We ran DFT (r2SCAN) on Cu₄HfTe₄ (I4̄2m, No. 121) and found that its optical dielectric constant calculated with r2SCAN is 9.78.
We ran DFT (PBEsol) on B20 RhSi (P213) and found that its shear elastic modulus is 95 GPa and its Young's modulus (Y) is 253 GPa.
When Re₃Fe (P6₃/mmc, No. 194) is calculated with DFT (r2SCAN), the site magnetic moment (max.) is 2.27 μB, the μ_0M_s is 0.36 T, the magnitude of the spin polarisation of the Fermi-level density of states is 59 % and the E(lowest non-FM order) − E(FM) is 54 meV per magnetic atom.
We ran r²SCAN+rVV10 on a (101̄2)-oriented surface of LiSn₂Te₃ (P3̄m1, No. 164) and found that its E_vac − EF is 4.7 eV.
We ran DFT (r2SCAN) on RbAgSn (I4/mmm, No. 139) and found that its magnetic moment per atom is 0.0 μB per atom.
When Ti3BiTe (P4/nmm) is calculated with DFT (r2SCAN), the site magnetic moment (max.) is 0.89 μB, the μ_0M_s is 0.00 T, the magnitude of the spin polarisation of the Fermi-level density of states is 0.00 % and the E(lowest non-FM order) − E(FM) is -11 meV per magnetic atom.
We ran DFT (r2SCAN) on ErZnAsO (P4/nmm, No. 129) (remark: 4f levels left out) and found that its calculated direct gap Eg^dir is 1.57 eV.
When Ba3Sc2O6 (I4/mmm) is calculated with r²SCAN's bands fitted to HSE06's (with spin-orbit coupling), the HSE06 band gap of the underlying bands, including spin–orbit coupling is 3.43 eV.
We ran rev-vdW-DF2 on Sr₆N₃Cl₂F (P3̄m1, No. 164) and found that its magnetic moment per atom is 0.0 μB per atom.
We ran G0W0@r²SCAN on cubic zinc selenide and found that its offset of the lowest direct bandgap above the fundamental bandgap in one-shot GW before excitonic corrections is 0.00 eV.
When Y₄P₃S (R3̄m, No. 166) is calculated with r²SCAN+rVV10, the minimum plasma energy over polarizations is 4.06 eV, the middle principal plasma frequency normalised by the highest is 0.99, the solar absorptivity of a planar surface is 61 %, the visible light transmittance of a film 10 nm thick is 55 %, the quasi-static Q_LSPR (−ε1/ε2) at 1550 nm is 4.57 and the reflectance R at λ = 1550 nm is 91 %.
We ran DFT (PBEsol) on Co₁₃Pt₃ (P6̄m2, No. 187) and found that its mass density is 12.30 g/cm^3, its energy relative to competing phases is 32 meV per atom and its D(EF) is 0.96 per eV per atom.